{"compound": "Cu5TeS3", "space_group": "R3m", "system": "element: Cu, temperature: 600, vacancies: 0", "method": "PET-MAD corrected by r2SCAN, by classical dynamics", "log Cu tracer diffusivity (or upper bound) in the defect-free crystal at 600 K [log₁₀ of cm²/s]": -5.49, "Arrhenius barrier E_act for Cu diffusion in the ideal crystal, by MD with a DFT-corrected force field [eV]": 0.21}